{"formula": "brannerite-type Ti₂ThO₆", "expt.": "density = 6.13 g/cm³ (synthetic, calcined hydroxides, X-ray diffraction)", "xc": "r2SCAN", "density [g/cm³]": 6.07, "formation energy ΔE_cp relative to the most competing phases [meV/atom]": 0, "cohesive energy [eV atom⁻¹]": 7.21}
{"formula": "LiSi₁₁BO₂₄", "sg": "P1, No. 1", "xc": "PBEsol", "density [g/cm³]": 1.54}